DFT results

| crystal | case | functional | remark | result |
|---|---|---|---|---|
| amorphous InGaZnO4 of low density (4.75 g/cm³) | H atom (of a hydroxyl; nearest O at 0.964 and 3.01 Å; its O has Ga at 1.88 Å (which has 3 O), In at 2.21 Å (6 O)) at an O vacancy holding two H (charge +2; as one H on metal and a hydroxyl; the missing O was bonded to 1 In, 1 Ga and 1 Zn; nearest metals Ga at 1.8 Å, In at 2.1 Å, Zn at 2.6 Å, Ga at 3.1 Å and Zn at 3.8 Å) | LAK on r2SCAN geometries | such values missed their lab check, which had only other elements; a learned potential made the glass | ²H C_Q 0.307 MHz; EFG tensor asymmetry 0.08 |
| low quartz (SiO₂) | carbon at the oxygen position neighboring gallium at the silicon position (C_O–Ga_Si), charge -1, spin 1, about C1 symmetry, nucleus: Ga with 3 O at 1.81 to 1.82 Å and 1 C at 1.89 Å, part of the defect, 1.89 Å from the atom with the most spin | hybrid DFT (HSE06) | the isotropic part lacks core polarization | principal value of A(⁶⁹Ga) closest to zero -82.6 MHz; ⁶⁹Ga principal hyperfine coupling constant (second largest in magnitude) -90.3 MHz; principal value of A(⁶⁹Ga) with the greatest magnitude -101 MHz |